Within RPBE//r2SCAN+rVV10, the reaction SiH2(g) + CH3* → CH2(SiH3)* (insertion in a surface bond) at a surface Si atom on (11-20) surface of 4H-SiC with H adsorbed on the remaining sites (H* on a neighboring C, 1.07 nm² periodic cell) (remark: not checked against measurements) is found to have a forward barrier from the adsorbed state of 0.69 eV, a transition-state energy relative to the separated reactants of 0.65 eV and a reverse activation barrier Ea,r of 2.75 eV.
P on Si's site with added H near the interface of pseudomorphic Si0.5Ge0.5 on Si(001) (in the silicon, 3.4 Å away from interface 1) was studied in DFT (r2SCAN) (remark: one site in one model; shallow levels aren't counted; the passivant doesn't stay bonded at the defect; its depth differs with its charge), where its sole stable charge state within the Si0.5Ge0.5 band gap equals 0.00 e.
Within DFT (PBEsol), Mn_3 on single-layer WS2 (best structure from the search, no reaction with the substrate) (remark: the same calculation in r2SCAN+rVV10 missed its lab check; rests on an intact structure that is metastable against reacting with the surface; its magnetic state differs between methods) is found to have an energy required to detach a single atom from the cluster onto the bare surface as an isolated adatom of 1.41 eV.
the reaction Rh(cod)(Cp)* → Rh(cod)* + (Cp)* on Rh(211) precovered with 7.3 CO per nm² (1.78 nm² cell, cod: 1,5-cyclooctadiene) was studied in rev-vdW-DF2, where its length of the breaking Rh-C bond in the transition state equals 2.31 Å, its absolute value of the transition-state imaginary frequency, frozen slab equals 61 cm⁻¹, its Bader charge on the adsorbate in the transition state (net) equals 0.53 e and its ZPE correction to the forward barrier equals 0.02 eV.
Cl(Te)-Vac(Zn) in zinc blende ZnTe (C3v-symmetric defect, net charge -1) was studied in RPBE at r2SCAN's lattice, where its mean Cl–Zn distance over 3 neighbors of the defect Cl atom in a 64-site cell with one k-point equals 2.576 Å.
Within DFT (r2SCAN), La(V) in V2AlC (vanadium aluminum carbide) (space group P63/mmc, no. 194) is found to have an atomic magnetic moment of lanthanum of 0.06 μ_B, a defect relaxation volume of 23.0 Å3, a shortest La-C interatomic distance of 2.45 Å, a shortest La-Al interatomic distance of 2.80 Å and a shortest La-V interatomic distance of 3.02 Å.
Within r2SCAN ΔSCF, a hydroxyl's O at an O vacancy holding two H (charge +2) in amorphous InGaZnO4 quenched at 3 K/ps (remark: a learned potential made the glass; without the cell's charged background, about 0.2 eV higher per unit of positive charge; some sites include a lasting rearrangement of the glass) is found to have an average O 1s chemical shift from the mean oxygen binding energy in the defect-free film (8 sites) of 1.40 eV, an O 1s binding energy minus its mean over O atoms in the defect-free film, lowest of 8 sites of 0.65 eV and an O 1s BE shift vs. the defect-free film's O mean (highest of 8 sites) of 1.95 eV.
the reaction Ir(CH2CHCHCH2)(Cp)* + O* → Ir(CH2CHCCH2)(Cp)* + OH* on Ir(111) precovered with 7.4 O per nm² (in-plane cell area 1.61 nm²) was studied in harmonic transition-state theory on optB88-vdW//rev-vdW-DF2 (remark: the same calculation in rev-vdW-DF2 missed its lab check on clean surfaces' barriers; the barrier may be too high, as the path starts above the reactants' lowest state; a lower path, on which other bonds change too, may exist; may be too fast, as any rise to the separated fragments isn't counted), where its log10 of the forward rate constant in site⁻¹ s⁻¹ at 200 °C and unit coverages equals -2.0, its log10 of the forward rate constant in site⁻¹ s⁻¹ at 300 °C and unit coverages equals 0.8 and its log10 of the forward rate constant in site⁻¹ s⁻¹ at 400 °C and unit coverages equals 2.8.
the reaction SiF3-OGa(OH)2(H2O) + HF2⁻ (aqueous Si–O cleavage, Ga silicate cluster model) (with 3 extra explicit water molecules and 1 M etchant, via an associative route) was studied in ωB97M-V/C-PCM//B3LYP-D4 (remark: this method missed its lab check; the metal has fewer neighbors than in many solids, so may react far more easily than its film; the metal may hold too few waters; forms with a further bridge, which can be much lower, were left out), where its effective activation Gibbs energy at 25 °C (maximum rise above the lowest preceding minimum, reactants included) equals 48.8 kJ/mol and its decadic logarithm of the Eyring–Polanyi rate per bond in s⁻¹ at 25 °C with etchant at 1 mol dm⁻³ equals 4.2.
the aqueous equilibrium [Ge(OH)5]⁻ + C6H5NO2 ⇌ [Ge(C6H4NO2)(OH)4]⁻ + H2O (ligand, in any protonation state: picolinate) was studied in ωB97M-V/SMD//B3LYP-D4 with no outer waters (remark: not checked against measurements, and ωB97M-V/SMD's mean absolute error on binding constants is 9.3 log units), where its log10(Keq) at T = 25 °C equals 5.1 and its ΔrG° at 25 °C equals -29.3 kJ/mol.
Within DD-PBE0 on HSE06 geometries, C(O)-La(Zr) in monoclinic ZrO2 (space group P21/c, no. 14) (charge 0, spin 1/2, on the O site with 4 Zr at a mean 2.21 Å, about C1 symmetry, nucleus: Zr with 6 O at 2.02 to 2.39 Å and 1 C at 2.15 Å, 2.15 Å from the atom with the most spin) (remark: the isotropic part is numerically unsure by about 3 MHz; the isotropic part lacks core polarization) is found to have an isotropic hyperfine parameter a for zirconium-91 of 9.81 MHz.
Decohesion between adjacent (100) planes in AlSb (aluminum antimonide) (space group F-43m, no. 216) (fracture surfaces ending in Al and Sb layers respectively, originally 1.54 Å apart) was studied in HSE06 on r2SCAN geometries (remark: not checked against measurements; the clean faces are a reconstruction, which may need heat to form; may depend on the slab's thickness), where its Griffith work of fracture after relaxation in a 1×1 in-plane cell (both fracture surfaces together) equals 2.85 J m⁻².